[DFT (r2SCAN)] Ni2CoW2Si4 in Imm2, No. 44: elastic Debye temperature θD = 414.1 K
[PET-MAD-S 1.6 (machine-learned potential)] V2AgCuO6 in Immm, No. 71: elastic Debye temperature θD = 632.0 K
[MACE-MPA-0 (machine-learned potential)] Al2Cu2PtRu3 in Fmmm, No. 69: elastic Debye temperature θD = 423.6 K
[DFT (r2SCAN)] MgHg2ZnSe4 in I-42m: elastic Debye temperature θD = 186.3 K
[MACE-MPA-0 (machine-learned potential)] In2AlPdPt2Zr3 in Amm2, No. 38: elastic Debye temperature θD = 263.3 K
[PET-MAD-S 1.6 (machine-learned potential)] Bi8AgCu3Pt4 in P-3m1, No. 164: elastic Debye temperature θD = 172.8 K
[MACE-MPA-0 (machine-learned potential)] Rh4VTi3 in I4/mmm, No. 139: elastic Debye temperature θD = 343.4 K
[DFT (r2SCAN)] BiLa3Te2 in C2/m, No. 12: elastic Debye temperature θD = 203.9 K
[DFT-PBEsol] MoTi2Sb in P4/mmm, No. 123: elastic Debye temperature θD = 386.1 K
[DFT-PBEsol] MgSc2Hf in P4/mmm: elastic Debye temperature θD = 303.8 K
[DFT-PBEsol] MgCa3F8 in Immm, No. 71: elastic Debye temperature θD = 406.3 K
[DFT-PBEsol] Zn3Be2SSe4 in I-4m2, No. 119: elastic Debye temperature θD = 340.6 K